Simulation summary

r2SCAN meta-GGA gives KGeON (Pca2₁) (T = 600 K) a percentage ratio of third-order to harmonic forces under classical thermal sampling of 23, a Γ_4ph as a percentage of Γ_total for heat-carrying phonons of 18 and a Wigner coherence term as a percentage of total κL of 18. r2SCAN meta-GGA gives LaZnPO (P4/nmm) (T = 300 K) a percentage ratio of third-order to harmonic forces under classical thermal sampling of 17, a Γ_4ph as a percentage of Γ_total for heat-carrying phonons of 7 and a Wigner coherence term as a percentage of total κL of 2. r2SCAN meta-GGA gives ZnSiAsP (Cc) (T = 300 K) a percentage ratio of third-order to harmonic forces under classical thermal sampling of 16, a Γ_4ph as a percentage of Γ_total for heat-carrying phonons of 6 and a Wigner coherence term as a percentage of total κL of 0.00. r2SCAN meta-GGA gives ZrCuSiAs-type LaMnAsO (T = 600 K) a percentage ratio of third-order to harmonic forces under classical thermal sampling of 24, a Γ_4ph as a percentage of Γ_total for heat-carrying phonons of 11 and a Wigner coherence term as a percentage of total κL of 3. r2SCAN+rVV10 gives ordered BaTe₀.₅Se₀.₃₇₅S₀.₁₂₅ (R-3m) (T = 600 K) a percentage ratio of third-order to harmonic forces under classical thermal sampling of 28 and a Γ_4ph as a percentage of Γ_total for heat-carrying phonons of 16. r2SCAN+rVV10 predicts that Tl₂CaO₂ (R-3m) (T = 300 K) has a percentage ratio of third-order to harmonic forces under classical thermal sampling of 22, a Γ_4ph as a percentage of Γ_total for heat-carrying phonons of 14 and a Wigner coherence term as a percentage of total κL of 4. r2SCAN+rVV10 gives K₂LiInAs₂ (Cmce) (T = 300 K) a percentage ratio of third-order to harmonic forces under classical thermal sampling of 24, a Γ_4ph as a percentage of Γ_total for heat-carrying phonons of 6 and a Wigner coherence term as a percentage of total κL of 7. r2SCAN+U gives CoAs2O6 (P-31m) (at 300 K) a percentage ratio of third-order to harmonic forces under classical thermal sampling of 10, a Γ_4ph as a percentage of Γ_total for heat-carrying phonons of 4 and a Wigner coherence term as a percentage of total κL of 1. r2SCAN meta-GGA predicts that K₂ZrGe₂O₇ (C2/c) (T = 600 K) has a percentage ratio of third-order to harmonic forces under classical thermal sampling of 23, a Γ_4ph as a percentage of Γ_total for heat-carrying phonons of 29 and a Wigner coherence term as a percentage of total κL of 51. r2SCAN+U gives K₄Fe₂O₅ (P2₁/c) (T = 300 K) a percentage ratio of third-order to harmonic forces under classical thermal sampling of 22, a Γ_4ph as a percentage of Γ_total for heat-carrying phonons of 14 and a Wigner coherence term as a percentage of total κL of 23. r2SCAN+rVV10 gives BPS₄ (I222) (T = 300 K) a percentage ratio of third-order to harmonic forces under classical thermal sampling of 15, a Γ_4ph as a percentage of Γ_total for heat-carrying phonons of 19 and a Wigner coherence term as a percentage of total κL of 1. r2SCAN meta-GGA gives AuCrS₄ (P2/m) (T = 600 K) a percentage ratio of third-order to harmonic forces under classical thermal sampling of 23, a Γ_4ph as a percentage of Γ_total for heat-carrying phonons of 9 and a Wigner coherence term as a percentage of total κL of 1. r2SCAN meta-GGA gives Al₂SnO₄F₂ (Pnma) (T = 600 K) a percentage ratio of third-order to harmonic forces under classical thermal sampling of 19, a Γ_4ph as a percentage of Γ_total for heat-carrying phonons of 6 and a Wigner coherence term as a percentage of total κL of 19. r2SCAN meta-GGA predicts that Ti5Si3 (P63/mcm) (at 600 K) has a percentage ratio of third-order to harmonic forces under classical thermal sampling of 18, a Γ_4ph as a percentage of Γ_total for heat-carrying phonons of 8 and a Wigner coherence term as a percentage of total κL of 6. r2SCAN+rVV10 gives ZnIn₂SeS₃ (P1) (T = 300 K) a percentage ratio of third-order to harmonic forces under classical thermal sampling of 19, a Γ_4ph as a percentage of Γ_total for heat-carrying phonons of 9 and a Wigner coherence term as a percentage of total κL of 1. r2SCAN+U predicts that Mn₃SnO₈ (P6₃mc) (T = 300 K) has a percentage ratio of third-order to harmonic forces under classical thermal sampling of 13, a Γ_4ph as a percentage of Γ_total for heat-carrying phonons of 2 and a Wigner coherence term as a percentage of total κL of 1. r2SCAN+rVV10 gives ordered Cd₀.₅Zn₀.₅Te (Cm) (T = 300 K) a percentage ratio of third-order to harmonic forces under classical thermal sampling of 23, a Γ_4ph as a percentage of Γ_total for heat-carrying phonons of 23 and a Wigner coherence term as a percentage of total κL of 2. r2SCAN+rVV10 predicts that Cd₃SeS₂ (Fdd2) (T = 300 K) has a percentage ratio of third-order to harmonic forces under classical thermal sampling of 23 and a Γ_4ph as a percentage of Γ_total for heat-carrying phonons of 32. r2SCAN meta-GGA gives ordered Sr₃.₅Ca₀.₅PdO₆ (R32) (T = 300 K) a percentage ratio of third-order to harmonic forces under classical thermal sampling of 15, a Γ_4ph as a percentage of Γ_total for heat-carrying phonons of 5 and a Wigner coherence term as a percentage of total κL of 9. r2SCAN meta-GGA gives Sr₂VN₃ (C2/c) (T = 300 K) a percentage ratio of third-order to harmonic forces under classical thermal sampling of 14, a Γ_4ph as a percentage of Γ_total for heat-carrying phonons of 20 and a Wigner coherence term as a percentage of total κL of 23. r2SCAN meta-GGA gives Ag3In2(PO4)3 (C2/c) (at 300 K) a percentage ratio of third-order to harmonic forces under classical thermal sampling of 14, a Γ_4ph as a percentage of Γ_total for heat-carrying phonons of 22 and a Wigner coherence term as a percentage of total κL of 57. r2SCAN meta-GGA predicts that AuAlCr₄S₈ (F-43m) (T = 300 K) has a percentage ratio of third-order to harmonic forces under classical thermal sampling of 17, a Γ_4ph as a percentage of Γ_total for heat-carrying phonons of 17 and a Wigner coherence term as a percentage of total κL of 4. r2SCAN meta-GGA gives ZnAs2O4 (P42/mbc) (at 300 K) a percentage ratio of third-order to harmonic forces under classical thermal sampling of 16, a Γ_4ph as a percentage of Γ_total for heat-carrying phonons of 19 and a Wigner coherence term as a percentage of total κL of 13. r2SCAN+U predicts that CoMn₄O₈ (C2/m) (T = 300 K) has a percentage ratio of third-order to harmonic forces under classical thermal sampling of 14, a Γ_4ph as a percentage of Γ_total for heat-carrying phonons of 4 and a Wigner coherence term as a percentage of total κL of 4.